Simulation summary

ωB97M-V/SMD//B3LYP-D4 with no outer waters gives [Sn(C5H7O2)(OH)(H2O)](aq) (distorted seesaw, singlet, ligand bound by 2 carbonyl O; ligand, in any protonation state: acetylacetonate) a lowest Wiberg bond order from Sn to the ligand's carbonyl O of 0.38, a highest Wiberg bond order from Sn to the ligand's carbonyl O of 0.40, a Wiberg bond order from Sn to hydroxide of 0.63 and a Wiberg bond order from Sn to water of 0.12.